We ran DFT-PBE on tetragonal AsInNi6 (space group P4/mmm) (under biaxial strain of -1.5% in the (001) plane) and found that its strain component in the direction normal to (001) is 1.720 %.